Calculated properties

* low-density a-InGaZnO₄ model with ρ = 4.75 g·cm⁻³, Ga atom (neighbours O at 1.82, 1.84 and 1.84 Å; H at 1.62 Å; nearest metal Zn at 2.71 Å; 1.62 Å from the defect) at an O vacancy holding one H (charge 0; as H on metal; the missing O was bonded to 1 In, 1 Ga and 1 Zn; nearest metals In at 1.8 Å, Zn at 2.0 Å, Ga at 2.3 Å, In at 3.7 Å and Zn at 4.1 Å): DFT-r2SCAN (remark: a learned potential made the glass; this form is never the stable one in HSE06) net s spin on the atom (in its PAW sphere) 0.030 electrons, net p spin on the atom (in its PAW sphere) 0.049 electrons, net d spin on the atom (in its PAW sphere) 0.007 electrons